DFT results

We ran HSE06 + SOC on holes in Mg3AsN (P4/mbm) and found that its Seebeck coefficient at 600 K (doping 1e+18 per cm³) is 553 μV/K, its Seebeck coefficient at 600 K (doping 1e+19 per cm³) is 358 μV/K, its Seebeck coefficient at 600 K (doping 1e+20 per cm³) is 183 μV/K and its Seebeck coefficient at 600 K (doping 1e+21 per cm³) is 82 μV/K.

When electrons in monoclinic MgMoO4 (magnesium molybdate) (#15) is calculated with HSE06 + SOC, the Seebeck coefficient at 600 K (doping 1e+18 per cm³) is -697 μV/K, the Seebeck coefficient at 600 K (doping 1e+19 per cm³) is -499 μV/K, the Seebeck coefficient at 600 K (doping 1e+20 per cm³) is -303 μV/K and the Seebeck coefficient at 600 K (doping 1e+21 per cm³) is -123 μV/K.

We ran r2SCAN + SOC on holes in orthorhombic CaTi5O11 (#62) (remark: The holes are so heavy that they may hop rather than move in bands, which the calculation assumes) and found that its Seebeck coefficient at 600 K (doping 1e+18 per cm³) is 792 μV/K, its Seebeck coefficient at 600 K (doping 1e+19 per cm³) is 594 μV/K, its Seebeck coefficient at 600 K (doping 1e+20 per cm³) is 395 μV/K and its Seebeck coefficient at 600 K (doping 1e+21 per cm³) is 196 μV/K.

We ran HSE06 + SOC on holes in rhombohedral Zn3InAlSe6 (#146) and found that its Seebeck coefficient at 600 K (doping 1e+18 per cm³) is 593 μV/K, its Seebeck coefficient at 600 K (doping 1e+19 per cm³) is 397 μV/K, its Seebeck coefficient at 600 K (doping 1e+20 per cm³) is 213 μV/K and its Seebeck coefficient at 600 K (doping 1e+21 per cm³) is 84 μV/K.

We ran HSE06 + SOC on holes in RuC4O4 (Ibam) and found that its Seebeck coefficient at 600 K (doping 1e+18 per cm³) is 729 μV/K, its Seebeck coefficient at 600 K (doping 1e+19 per cm³) is 531 μV/K, its Seebeck coefficient at 600 K (doping 1e+20 per cm³) is 332 μV/K and its Seebeck coefficient at 600 K (doping 1e+21 per cm³) is 133 μV/K.

We ran HSE06 + SOC on holes in K3(B12H12)I (R-3m) and found that its Seebeck coefficient at 600 K (doping 1e+18 per cm³) is 749 μV/K, its Seebeck coefficient at 600 K (doping 1e+19 per cm³) is 550 μV/K, its Seebeck coefficient at 600 K (doping 1e+20 per cm³) is 352 μV/K and its Seebeck coefficient at 600 K (doping 1e+21 per cm³) is 150 μV/K.

We ran r2SCAN + SOC on holes in ZnAuF5 (P-1) and found that its Seebeck coefficient at 600 K (doping 1e+18 per cm³) is 763 μV/K, its Seebeck coefficient at 600 K (doping 1e+19 per cm³) is 564 μV/K, its Seebeck coefficient at 600 K (doping 1e+20 per cm³) is 367 μV/K and its Seebeck coefficient at 600 K (doping 1e+21 per cm³) is 175 μV/K.

When electrons in Rh2O3(II)-type indium oxide is calculated with r2SCAN + SOC, the Seebeck coefficient at 600 K (doping 1e+18 per cm³) is -364 μV/K, the Seebeck coefficient at 600 K (doping 1e+19 per cm³) is -178 μV/K and the Seebeck coefficient at 600 K (doping 1e+20 per cm³) is -55 μV/K.

We ran HSE06 + SOC on holes in orthorhombic Ba2MgBi2 (#72) and found that its Seebeck coefficient at 600 K (doping 1e+18 per cm³) is 451 μV/K, its Seebeck coefficient at 600 K (doping 1e+19 per cm³) is 348 μV/K, its Seebeck coefficient at 600 K (doping 1e+20 per cm³) is 175 μV/K and its Seebeck coefficient at 600 K (doping 1e+21 per cm³) is 57 μV/K.

We ran HSE06 + SOC on holes in alpha-RbN3 (I4/mcm) and found that its Seebeck coefficient at 600 K (doping 1e+18 per cm³) is 745 μV/K, its Seebeck coefficient at 600 K (doping 1e+19 per cm³) is 547 μV/K, its Seebeck coefficient at 600 K (doping 1e+20 per cm³) is 351 μV/K and its Seebeck coefficient at 600 K (doping 1e+21 per cm³) is 170 μV/K.

We ran HSE06 + SOC on holes in tetragonal ordered Sr0.5Ca0.5O (#123) and found that its Seebeck coefficient at 600 K (doping 1e+18 per cm³) is 817 μV/K, its Seebeck coefficient at 600 K (doping 1e+19 per cm³) is 619 μV/K, its Seebeck coefficient at 600 K (doping 1e+20 per cm³) is 423 μV/K and its Seebeck coefficient at 600 K (doping 1e+21 per cm³) is 240 μV/K.

We ran r2SCAN + SOC on holes in Pb(OH)Cl (C2/m) and found that its Seebeck coefficient at 600 K (doping 1e+18 per cm³) is 683 μV/K, its Seebeck coefficient at 600 K (doping 1e+19 per cm³) is 484 μV/K, its Seebeck coefficient at 600 K (doping 1e+20 per cm³) is 288 μV/K and its Seebeck coefficient at 600 K (doping 1e+21 per cm³) is 106 μV/K.